Simulation summary

Calculations on rhombohedral NaSbSe2 (space group R-3m) with r2SCAN meta-GGA yield a computed band gap of 0.93 eV. In experiments on NaSbSe2 (Fm-3m), the band gap is 1.3 eV (298 K, approximate).
Calculations on rhombohedral BiInSb2Se6 (space group R3m) with DFT-LDA yield a volume of 25.5 Å³/atom.